Relaxed structures from a DFT study of interstitial H at the Ga core of the perfect 60° dislocation in GaAs (F-43m)

They can include metastable forms and reference structures, such as a clean host or a free molecule. Learned potentials proposed many of the starting structures, and made any amorphous part.

The defect in the perfect supercell (As288Ga288H, charge -1), relaxed in r2SCAN:
577
Lattice="20.8284 -19.6372 0 20.8284 19.6372 0 0 0 16.0337" pbc="T T T"
Ga 20.822 -19.635 0
As 20.828 -17.179 0
Ga 23.14 -16.363 0
As 16.195 -13.926 0
As 23.142 -13.908 0
Ga 18.502 -13.098 0
Ga 25.455 -13.09 0
As 11.574 -10.636 0
As 18.512 -10.639 0
As 25.455 -10.637 0
Ga 13.887 -9.818 0
Ga 20.824 -9.818 0
Ga 27.768 -9.818 0
As 13.887 -7.361 0
As 20.827 -7.362 0
As 27.765 -7.368 0
Ga 9.26 -6.543 0
Ga 16.2 -6.543 0
Ga 23.141 -6.544 0
Ga 30.075 -6.544 0
As 9.26 -4.087 0
As 16.201 -4.088 0
As 23.141 -4.089 0
As 30.084 -4.102 0.001
As 37.041 -4.083 0.001
Ga 4.63 -3.269 0
Ga 11.573 -3.268 0
Ga 18.514 -3.27 0
Ga 25.457 -3.271 0
Ga 32.407 -3.245 0
H 34.711 -2.352 -0.001
As 4.633 -0.814 0
As 11.574 -0.813 0
As 18.514 -0.815 0
As 25.455 -0.816 0
As 32.284 -0.8 -0.001
As 39.34 -0.812 -0.001
Ga 34.717 -0.699 0
Ga 6.945 0.005 0
Ga 13.887 0.006 0
Ga 20.829 0.003 0
Ga 27.772 0.003 0
As 34.715 2.231 0
As 6.945 2.46 0
As 13.888 2.46 0
As 20.831 2.458 0
As 27.774 2.458 0
Ga 36.929 3.244 0
Ga 9.259 3.28 0
Ga 16.202 3.279 0
Ga 23.147 3.275 0
Ga 30.094 3.268 0
As 9.26 5.734 0
As 16.203 5.733 0
As 23.146 5.73 0
As 30.092 5.728 0
Ga 25.462 6.547 0
Ga 32.412 6.543 0
Ga 11.574 6.556 0
Ga 18.518 6.551 0
As 11.575 9.009 0
As 18.518 9.004 0
As 25.461 9.003 0
Ga 13.889 9.838 0
Ga 20.831 9.824 0
Ga 27.776 9.822 0
As 13.889 12.291 -0.001
As 20.831 12.278 0
As 27.774 12.277 0
Ga 16.209 13.109 -0.001
Ga 23.145 13.096 0
As 23.146 15.551 0
Ga 18.518 16.367 -0.001
Ga 33.61 3.245 1.917
Ga 19.664 -16.358 2.002
As 19.673 -13.904 2.003
As 26.615 -13.906 2.004
Ga 15.039 -13.095 1.996
Ga 21.984 -13.088 2.004
As 15.044 -10.637 2.004
As 21.986 -10.633 2.004
As 28.93 -10.632 2.004
Ga 10.419 -9.817 2.003
Ga 17.356 -9.818 2.003
Ga 24.299 -9.815 2.004
Ga 31.244 -9.81 2.004
As 10.417 -7.361 2.004
As 17.357 -7.362 2.004
As 24.299 -7.361 2.005
As 31.243 -7.359 2.002
Ga 12.73 -6.543 2.004
Ga 19.67 -6.543 2.004
Ga 26.613 -6.541 2.004
Ga 33.557 -6.528 2.009
As 5.789 -4.087 2.004
As 12.73 -4.087 2.004
As 19.671 -4.088 2.004
As 26.611 -4.087 2.006
As 33.555 -4.083 2.012
Ga 8.103 -3.268 2.004
Ga 15.044 -3.269 2.004
Ga 21.985 -3.27 2.004
Ga 28.929 -3.273 1.996
Ga 35.873 -3.246 2.003
As 1.161 -0.813 2.003
As 8.104 -0.813 2.004
As 15.044 -0.814 2.004
As 21.985 -0.816 2.004
As 28.912 -0.816 2.014
Ga 3.473 0.004 2.003
Ga 10.417 0.006 2.004
Ga 17.358 0.005 2.004
Ga 24.299 0.002 2.004
Ga 31.216 0.029 2.019
Ga 38.216 0.029 2.021
As 3.473 2.459 2.004
As 10.417 2.46 2.004
As 17.359 2.459 2.004
As 24.302 2.457 2.004
As 31.26 2.477 2.007
As 38.182 2.476 1.99
Ga 5.786 3.277 2.004
Ga 12.73 3.28 2.004
Ga 19.674 3.276 2.004
Ga 26.62 3.274 2.004
As 12.731 5.734 2.004
As 19.675 5.73 2.004
As 26.619 5.73 2.004
As 33.561 5.712 1.999
Ga 21.989 6.549 2.004
Ga 28.935 6.547 2.002
Ga 8.101 6.551 2.004
Ga 15.045 6.555 2.003
As 15.045 9.008 2.003
As 21.989 9.004 2.004
As 28.932 9.003 2.004
Ga 17.361 9.825 2.004
Ga 24.304 9.822 2.004
As 17.36 12.276 2.005
As 24.303 12.277 2.004
Ga 19.672 13.099 2.004
Ga 26.617 13.095 2.004
As 19.676 15.552 2.007
Ga 21.988 16.369 2.006
As 35.934 -0.802 2.103
As 20.829 -17.18 4.006
Ga 23.141 -16.362 4.008
As 16.199 -13.91 4.005
As 23.144 -13.906 4.008
Ga 18.51 -13.092 4.007
Ga 25.457 -13.087 4.008
As 11.574 -10.639 4.007
As 18.514 -10.635 4.008
As 25.458 -10.632 4.008
Ga 13.887 -9.818 4.007
Ga 20.827 -9.817 4.008
Ga 27.772 -9.812 4.008
As 13.887 -7.362 4.008
As 20.828 -7.362 4.009
As 27.773 -7.358 4.008
Ga 9.26 -6.542 4.008
Ga 16.2 -6.543 4.008
Ga 23.141 -6.543 4.009
Ga 30.089 -6.536 4.006
As 9.26 -4.087 4.008
As 16.2 -4.088 4.008
As 23.14 -4.088 4.009
As 30.084 -4.083 4.008
As 37.035 -4.104 4.011
Ga 4.632 -3.268 4.008
Ga 11.573 -3.268 4.008
Ga 18.514 -3.27 4.008
Ga 25.455 -3.27 4.009
Ga 32.403 -3.269 4.008
As 4.633 -0.814 4.008
As 11.574 -0.813 4.008
As 18.514 -0.815 4.008
As 25.448 -0.815 4.013
As 32.404 -0.811 4.003
As 39.364 -0.817 4.017
Ga 0.013 0.001 4.015
Ga 6.946 0.005 4.008
Ga 13.887 0.006 4.008
Ga 20.829 0.003 4.008
Ga 27.762 0.002 4.013
Ga 34.718 0.03 4.035
As 6.946 2.459 4.008
As 13.888 2.46 4.008
As 20.831 2.457 4.008
As 27.776 2.458 4.009
As 34.706 2.477 3.997
Ga 9.259 3.279 4.008
Ga 16.202 3.279 4.008
Ga 23.146 3.275 4.008
Ga 30.095 3.279 4.004
Ga 37.027 3.268 4.004
As 9.259 5.733 4.008
As 16.202 5.733 4.007
As 23.147 5.73 4.008
As 30.088 5.734 4.01
Ga 18.518 6.55 4.008
Ga 25.462 6.548 4.007
Ga 32.409 6.539 3.998
Ga 11.574 6.553 4.008
As 11.574 9.006 4.008
As 18.518 9.003 4.008
As 25.461 9.003 4.008
Ga 13.889 9.827 4.009
Ga 20.832 9.823 4.008
Ga 27.776 9.821 4.007
As 13.891 12.278 4.008
As 20.832 12.277 4.008
As 27.775 12.277 4.008
Ga 16.21 13.091 4.018
Ga 23.146 13.095 4.008
As 23.149 15.55 4.008
Ga 18.512 16.363 4.013
Ga 19.671 -16.365 6.011
As 19.671 -13.908 6.012
As 26.616 -13.904 6.013
Ga 15.045 -13.092 6.01
Ga 21.984 -13.09 6.012
As 15.043 -10.635 6.012
As 21.986 -10.634 6.013
As 28.931 -10.63 6.012
Ga 10.418 -9.817 6.01
Ga 17.357 -9.817 6.012
Ga 24.3 -9.815 6.013
Ga 31.246 -9.809 6.012
As 10.416 -7.361 6.012
As 17.357 -7.361 6.013
As 24.301 -7.36 6.013
As 31.246 -7.356 6.012
Ga 12.73 -6.543 6.012
Ga 19.67 -6.543 6.013
Ga 26.616 -6.54 6.012
Ga 33.563 -6.536 6.011
As 5.791 -4.087 6.012
As 12.73 -4.087 6.012
As 19.67 -4.088 6.013
As 26.614 -4.086 6.013
As 33.562 -4.083 6.014
Ga 8.104 -3.268 6.012
Ga 15.043 -3.269 6.012
Ga 21.984 -3.27 6.013
Ga 28.93 -3.267 6.012
Ga 35.883 -3.273 6.007
As 1.171 -0.816 6.017
As 8.105 -0.814 6.011
As 15.043 -0.814 6.012
As 21.982 -0.815 6.014
As 28.93 -0.812 6.012
As 35.875 -0.816 6.022
Ga 3.48 0.004 6.015
Ga 10.418 0.006 6.012
Ga 17.357 0.004 6.012
Ga 24.296 0.003 6.016
Ga 31.25 0.003 6.007
Ga 38.19 0.002 6.012
As 3.475 2.459 6.012
As 10.417 2.46 6.012
As 17.359 2.459 6.012
As 24.302 2.458 6.013
As 31.246 2.46 6.011
As 38.187 2.457 6.012
Ga 5.787 3.278 6.012
Ga 12.731 3.279 6.013
Ga 19.674 3.275 6.012
Ga 26.619 3.275 6.011
Ga 33.562 3.279 6.007
As 12.731 5.733 6.013
As 19.675 5.729 6.011
As 26.618 5.731 6.013
As 33.557 5.734 6.014
Ga 21.99 6.549 6.012
Ga 28.933 6.55 6.013
Ga 8.102 6.553 6.012
Ga 15.046 6.552 6.013
As 15.047 9.004 6.013
As 21.99 9.003 6.012
As 28.931 9.005 6.013
Ga 17.364 9.818 6.016
Ga 24.305 9.821 6.012
As 17.366 12.267 6.018
As 24.305 12.276 6.012
Ga 19.676 13.095 6.014
Ga 26.618 13.095 6.012
As 19.68 15.549 6.013
Ga 21.992 16.367 6.014
As 20.831 -17.18 8.017
Ga 23.143 -16.362 8.017
As 16.2 -13.909 8.017
As 23.144 -13.906 8.017
Ga 18.513 -13.092 8.017
Ga 25.457 -13.087 8.017
As 11.572 -10.631 8.017
As 18.514 -10.636 8.017
As 25.459 -10.632 8.017
Ga 13.887 -9.817 8.017
Ga 20.827 -9.817 8.017
Ga 27.773 -9.812 8.017
As 13.886 -7.361 8.017
As 20.828 -7.361 8.017
As 27.774 -7.358 8.017
Ga 9.261 -6.543 8.017
Ga 16.2 -6.543 8.017
Ga 23.143 -6.543 8.017
Ga 30.09 -6.537 8.017
As 9.261 -4.087 8.017
As 16.2 -4.087 8.017
As 23.142 -4.088 8.017
As 30.089 -4.084 8.017
As 37.033 -4.088 8.017
Ga 4.635 -3.269 8.017
Ga 11.574 -3.268 8.017
Ga 18.513 -3.269 8.017
Ga 25.456 -3.268 8.017
Ga 32.407 -3.265 8.017
As 4.64 -0.815 8.017
As 11.574 -0.814 8.017
As 18.512 -0.815 8.017
As 25.458 -0.814 8.017
As 32.402 -0.811 8.017
As 39.349 -0.816 8.017
Ga 0.005 0.002 8.016
Ga 6.95 0.005 8.017
Ga 13.887 0.005 8.017
Ga 20.825 0.003 8.017
Ga 27.776 0.003 8.017
Ga 34.722 0 8.017
As 6.946 2.46 8.017
As 13.888 2.459 8.017
As 20.83 2.458 8.017
As 27.774 2.459 8.017
As 34.713 2.458 8.017
Ga 9.259 3.28 8.017
Ga 16.202 3.277 8.017
Ga 23.146 3.276 8.017
Ga 30.092 3.273 8.017
Ga 37.028 3.271 8.017
As 9.26 5.734 8.017
As 16.203 5.731 8.017
As 23.146 5.731 8.017
As 30.088 5.73 8.017
Ga 18.52 6.545 8.017
Ga 25.462 6.548 8.017
Ga 11.574 6.554 8.017
Ga 32.402 6.551 8.017
As 11.575 9.008 8.017
As 18.522 8.996 8.017
As 25.461 9.004 8.017
Ga 13.89 9.827 8.017
Ga 20.834 9.821 8.017
Ga 27.775 9.823 8.017
As 13.89 12.28 8.017
As 20.836 12.275 8.017
As 27.775 12.278 8.017
Ga 16.207 13.096 8.017
Ga 23.149 13.094 8.017
As 23.151 15.548 8.017
Ga 18.519 16.366 8.017
Ga 19.671 -16.365 10.022
As 19.671 -13.908 10.022
As 26.616 -13.904 10.021
Ga 15.045 -13.092 10.024
Ga 21.984 -13.09 10.021
As 15.043 -10.635 10.021
As 21.986 -10.634 10.021
As 28.931 -10.63 10.021
Ga 10.418 -9.817 10.024
Ga 17.357 -9.817 10.021
Ga 24.3 -9.815 10.021
Ga 31.246 -9.809 10.021
As 10.416 -7.361 10.022
As 17.357 -7.361 10.021
As 24.3 -7.36 10.021
As 31.246 -7.356 10.022
Ga 12.73 -6.543 10.021
Ga 19.67 -6.543 10.021
Ga 26.616 -6.54 10.021
Ga 33.563 -6.536 10.023
As 5.791 -4.087 10.021
As 12.73 -4.087 10.021
As 19.67 -4.088 10.021
As 26.614 -4.086 10.02
As 33.562 -4.083 10.02
Ga 8.104 -3.269 10.021
Ga 15.043 -3.269 10.021
Ga 21.984 -3.27 10.021
Ga 28.93 -3.267 10.022
Ga 35.884 -3.274 10.028
As 1.171 -0.816 10.016
As 8.105 -0.814 10.022
As 15.043 -0.814 10.021
As 21.982 -0.815 10.02
As 28.93 -0.812 10.022
As 35.875 -0.817 10.012
Ga 3.48 0.004 10.018
Ga 10.418 0.006 10.021
Ga 17.357 0.004 10.022
Ga 24.296 0.003 10.018
Ga 31.25 0.003 10.027
Ga 38.19 0.002 10.021
As 3.475 2.459 10.021
As 10.417 2.46 10.021
As 17.359 2.459 10.021
As 24.302 2.458 10.021
As 31.246 2.46 10.022
As 38.187 2.457 10.022
Ga 5.787 3.278 10.021
Ga 12.731 3.279 10.021
Ga 19.674 3.275 10.022
Ga 26.619 3.275 10.023
Ga 33.562 3.279 10.026
As 12.731 5.733 10.021
As 19.675 5.729 10.022
As 26.618 5.731 10.021
As 33.557 5.734 10.02
Ga 21.99 6.549 10.022
Ga 28.933 6.55 10.021
Ga 8.102 6.553 10.021
Ga 15.046 6.552 10.021
As 15.047 9.004 10.02
As 21.99 9.003 10.022
As 28.931 9.005 10.021
Ga 17.364 9.818 10.018
Ga 24.305 9.821 10.021
As 17.366 12.268 10.016
As 24.305 12.276 10.022
Ga 19.676 13.095 10.019
Ga 26.618 13.095 10.022
As 19.68 15.549 10.02
Ga 21.991 16.367 10.019
As 20.829 -17.18 12.028
Ga 23.141 -16.361 12.025
As 16.199 -13.91 12.028
As 23.144 -13.906 12.025
Ga 18.51 -13.091 12.026
Ga 25.457 -13.087 12.025
As 11.574 -10.639 12.027
As 18.514 -10.635 12.025
As 25.458 -10.632 12.025
Ga 13.887 -9.818 12.027
Ga 20.827 -9.817 12.025
Ga 27.772 -9.812 12.026
As 13.887 -7.362 12.025
As 20.828 -7.362 12.025
As 27.773 -7.358 12.026
Ga 9.26 -6.542 12.026
Ga 16.2 -6.543 12.026
Ga 23.141 -6.543 12.025
Ga 30.089 -6.536 12.027
As 9.26 -4.087 12.026
As 16.2 -4.088 12.025
As 23.141 -4.088 12.024
As 30.084 -4.083 12.026
As 37.033 -4.103 12.027
Ga 4.633 -3.268 12.025
Ga 11.573 -3.268 12.025
Ga 18.514 -3.27 12.025
Ga 25.455 -3.27 12.025
Ga 32.403 -3.27 12.025
As 4.633 -0.814 12.026
As 11.574 -0.813 12.026
As 18.514 -0.815 12.025
As 25.448 -0.815 12.021
As 32.405 -0.811 12.031
As 39.364 -0.817 12.016
Ga 0.013 0.001 12.018
Ga 6.946 0.005 12.025
Ga 13.887 0.006 12.026
Ga 20.829 0.003 12.025
Ga 27.762 0.002 12.021
Ga 34.719 0.03 11.998
As 6.946 2.459 12.025
As 13.888 2.46 12.025
As 20.831 2.457 12.026
As 27.776 2.458 12.025
As 34.705 2.478 12.037
Ga 9.259 3.279 12.025
Ga 16.202 3.279 12.025
Ga 23.146 3.275 12.025
Ga 30.095 3.28 12.03
Ga 37.027 3.268 12.03
As 9.259 5.733 12.025
As 16.202 5.733 12.026
As 23.147 5.73 12.026
As 30.088 5.734 12.024
Ga 18.518 6.55 12.025
Ga 25.462 6.548 12.026
Ga 32.409 6.539 12.035
Ga 11.574 6.553 12.025
As 11.574 9.006 12.025
As 18.518 9.003 12.026
As 25.461 9.003 12.026
Ga 13.889 9.827 12.024
Ga 20.832 9.823 12.025
Ga 27.776 9.821 12.026
As 13.892 12.277 12.025
As 20.832 12.277 12.026
As 27.775 12.277 12.026
Ga 16.21 13.093 12.016
Ga 23.146 13.095 12.025
As 23.149 15.55 12.025
Ga 18.511 16.363 12.021
As 35.934 -0.8 13.931
Ga 19.664 -16.358 14.032
As 19.673 -13.903 14.03
As 26.615 -13.906 14.029
Ga 15.04 -13.095 14.037
Ga 21.984 -13.087 14.03
As 15.043 -10.637 14.03
As 21.986 -10.633 14.03
As 28.93 -10.632 14.029
Ga 10.419 -9.817 14.03
Ga 17.356 -9.818 14.03
Ga 24.299 -9.815 14.029
Ga 31.244 -9.81 14.029
As 10.417 -7.361 14.03
As 17.357 -7.362 14.03
As 24.299 -7.361 14.029
As 31.243 -7.359 14.031
Ga 12.73 -6.543 14.03
Ga 19.67 -6.543 14.03
Ga 26.613 -6.541 14.03
Ga 33.557 -6.528 14.024
As 5.789 -4.087 14.03
As 12.73 -4.087 14.03
As 19.671 -4.088 14.029
As 26.612 -4.087 14.028
As 33.554 -4.083 14.021
Ga 8.103 -3.268 14.03
Ga 15.044 -3.269 14.03
Ga 21.985 -3.27 14.03
Ga 28.93 -3.273 14.038
Ga 35.871 -3.243 14.035
As 1.161 -0.813 14.03
As 8.104 -0.813 14.03
As 15.044 -0.814 14.03
As 21.985 -0.816 14.03
As 28.912 -0.816 14.02
Ga 3.473 0.004 14.03
Ga 10.417 0.006 14.029
Ga 17.358 0.005 14.03
Ga 24.299 0.003 14.03
Ga 31.215 0.03 14.014
Ga 38.217 0.029 14.012
As 3.473 2.459 14.029
As 10.417 2.46 14.029
As 17.359 2.459 14.03
As 24.302 2.457 14.029
As 31.26 2.477 14.026
As 38.183 2.477 14.044
Ga 5.786 3.277 14.029
Ga 12.73 3.28 14.029
Ga 19.674 3.276 14.03
Ga 26.62 3.274 14.029
As 12.731 5.734 14.03
As 19.675 5.73 14.03
As 26.619 5.73 14.03
As 33.562 5.712 14.035
Ga 21.989 6.549 14.03
Ga 28.936 6.547 14.032
Ga 8.101 6.551 14.029
Ga 15.045 6.555 14.03
As 15.045 9.008 14.031
As 21.989 9.004 14.03
As 28.932 9.003 14.03
Ga 17.361 9.825 14.03
Ga 24.304 9.822 14.03
As 17.36 12.276 14.028
As 24.303 12.277 14.03
Ga 19.672 13.099 14.029
Ga 26.617 13.095 14.03
As 19.677 15.553 14.026
Ga 21.988 16.369 14.028
Ga 33.61 3.245 14.116
